Computed values

With SevenNet-0 (machine-learned potential), we obtain for ordered Hf0.25Zr0.5Ti0.25O2 (C222) (+1.2% (001) biaxial strain) a volume per atom of 14.1 A^3/atom.
Calculations on GaAl2As3 (P3m1) (under uniaxial strain of -0.8% in the [1-100] direction) with GFN1-xTB (tight binding) yield a volume per atom of 22.4 A^3/atom.